| Crystal | Space group | System | measured | Theory | Remark | Result |
|---|---|---|---|---|---|---|
| rhombohedral Sc$_5$SbTe$_4$ | R$\bar{3}$m | gap: HSE06 | - | r²SCAN+rVV10, with independent particles | - | film thickness required to reach an optical density of 3 at 193 nm 51 nm; index of refraction of the film at 193 nm 1.91; optical constant k of the film at 193 nm 2.09 |
| tetragonal Ir$_3$Si | I4/mcm | - | - | r2SCAN | - | magnetic moment per atom 0.00 μ_B/atom |
| anosovite-type Ta$_3$N$_5$ | - | - | - | Boltzmann equation in r²SCAN | - | wave-like tunneling fraction of the lattice thermal conductivity at 300 K from the Boltzmann transport equation with r2SCAN 3.00 %; r2SCAN anisotropy ratio (max/min) of the lattice thermal conductivity κ$_L$ at 300 K 1.5; lattice thermal conductivity along the least conductive direction at 300 K (r2SCAN) 11.01 W m-1 K-1; mean relative phonon linewidth at 300 K (r2SCAN) 1.9 %; orientation-averaged phonon thermal conductivity at 300 K from r²SCAN Boltzmann transport calculations 13.74 W m-1 K-1 |
| orthorhombic LaSnGe | Cmcm | - | - | r²SCAN+rVV10 | - | ΔH$_f$ -0.76 eV/atom |
| orthorhombic YMoO$_3$ | Pnma | - | - | r²SCAN+U | - | theoretical density 6.25 g/cc; E$_{hull}$ (compound itself excluded from the hull) -11 meV per atom |
| tetragonal NdMnO$_4$ | I4$_1$/amd | - | - | r²SCAN+U | - | ΔH$_f$ -2.48 eV/atom |
| trigonal AlGeO$_3$ | P$\bar{3}$1m | temperature: 300, mass of: Al, mass: 69.7 | - | Boltzmann equation in r²SCAN, with Al's mass set to 69.7 | - | relative coherence contribution to the lattice thermal conductivity at 300 K (BTE, r2SCAN, one element's mass changed) 1.00 %; four-phonon contribution to the total scattering rate of heat-carrying phonons at 300 K with one element's mass modified (BTE, r2SCAN) 2.0 %; phonon mean free path at 50% cumulative lattice thermal conductivity at 300 K (BTE, r2SCAN, one element's mass changed) 233.4 nm; κ$_L$ along a at 300 K (BTE, r2SCAN, one element's mass modified) 47.36 W m-1 K-1; b-axis lattice thermal conductivity at 300 K (BTE, r2SCAN) with the atomic mass of one element changed 47.36 W m-1 K-1; lattice thermal conductivity along the c axis at 300 K (BTE, r2SCAN, one element's mass modified) 26.03 W m-1 K-1 |
| tetragonal Sr$_3$Rh$_2$O$_7$ | I4/mmm | - | - | r2SCAN | - | smallest principal plasma frequency 0.30 eV; max. eigenvalue of the ω$_p$ tensor 3.65 eV; Drude plasma frequency for E ∥ a 3.65 eV; ω$_p$,b 3.65 eV; unscreened plasma frequency along c 0.30 eV; rms group velocity of electrons at the Fermi energy 3.42 10⁵ m/s |
| orthorhombic Sc$_7$Ni$_2$Te$_2$ | Imm2 | - | - | r2SCAN | - | ΔH$_f$ -0.69 eV/atom |
| Pd2SeS | P42 | - | - | r2SCAN | - | theoretical density 7.17 g/cc; E$_{hull}$ (compound itself excluded from the hull) 27 meV per atom; atomisation energy per atom 3.83 eV/atom; DOS at the Fermi level 0.02 per eV per atom |
| Hf2Pt3 | I4/mmm | (116) surface | - | r2SCAN | - | E$_{surf}$ 1.93 J m-2 |
| delafossite CuFeO$_2$ | - | - | formation enthalpy = -127.3 kcal/mol (single crystal, 298 K) | HSE06 | - | ΔH$_f$ -1.28 eV/atom |
| B2 ZrRu | Pm-3m | - | - | linear response in r²SCAN | - | electron-phonon interaction constant λ 0.16 |
| chalcopyrite AgGaSe$_2$ | I$\bar{4}$2d | (110)-oriented surface | - | r2SCAN | - | E$_{surf}$ 0.34 J m-2 |
| Ga2BiAs | I-42d | - | - | r2SCAN | - | magnetic moment per atom 0.00 μ_B/atom |
| orthorhombic LiAlTiO$_4$ | Imma | (110)-oriented surface | - | r2SCAN | - | valence band maximum below the vacuum level 6.48 eV |
| MnTb₂C₄ | Ibam | - | - | r2SCAN | - | theoretical density 7.41 g/cc; E$_{hull}$ (compound itself excluded from the hull) 22 meV per atom; DOS at the Fermi level 0.30 per eV per atom |
| rhombohedral ScSb$_3$S$_6$ | R$\bar{3}$ | - | - | r²SCAN+rVV10 | - | ΔH$_f$ -0.71 eV/atom |
| SrTa2O6 | Pnma | (010) surface | - | r2SCAN | - | E$_{surf}$ 1.06 J m-2 |
| half-Heusler NbCoGe | - | - | - | r2SCAN | - | magnetic moment per atom 0.00 μ_B/atom |
| NaB6 | Pm-3m | (100) surface | - | PBEsol | - | E$_{vac}$ − E$_F$ 2.79 eV |
| Ba3Ga3Si | Imm2 | - | - | r2SCAN | - | rms group velocity of electrons at the Fermi energy 2.67 10⁵ m/s; Drude plasma frequency for E ∥ a 2.05 eV; ω$_p$,b 1.66 eV; unscreened plasma frequency along c 0.67 eV |
| Ba₂La₃NdCu₂O₁₀ | Amm2 | - | - | HSE06 | 4f levels left out | calculated smallest direct gap 3.87 eV |
| hexagonal Mg$_2$Ti$_3$O$_8$ | P6$_3$mc | (10$\bar{1}$3)-oriented surface | - | r2SCAN | - | E$_{surf}$ 1.13 J m-2 |